DFT results

| formula | case | functional | remark | activation barrier (from the adsorbed state) [eV] | transition-state energy (relative to the separated reactants) [eV] | reverse barrier (from the adsorbed products) [eV] | overall barrier (largest rise from any state to a later one, desorption included) [eV] |
|---|---|---|---|---|---|---|---|
| (101)-oriented alpha-cristobalite SiO2 with a silanol number of 4.9 OH/nm2 (all single silanols) | reaction O-Sn(NMe2)3* + H2 → O-SnH(NMe2)2* + HNMe2 (co-reactant's ligand exchange; following O-H* + Sn(NMe2)4 → O-Sn(NMe2)3* + HNMe2; the grafted Sn is bonded to one O of the surface), cell area 1.63 nm² | HSE06-D3(BJ)//r2SCAN+rVV10 with a ωB97M-V cluster correction | r2SCAN+rVV10 missed its lab check on barriers | 0.99 | 0.88 | 1.46 | 0.99 |